Simulation summary

formula  system  functional  normal traction at 14.25% strain [GPa]  normal traction at 15% strain [GPa]
Σ9 (221) symmetric tilt boundary about [11̄0] in fcc Al, with Hg on an Al site  1 Hg atom per 0.48 nm² of GB, loaded normal to the GB at 0 K, lateral dimensions fixed, 80-site bicrystal, minimum width 5.6 Å, GB spacing 14 Å, strain relative to the clean bicrystal length, tension positive  RPBE  6.2  5.2